Computed values

Task: estimate the HSE result for Sr2GeO4 (I4/mmm).
Answer: computed E_g (direct) 4.951 eV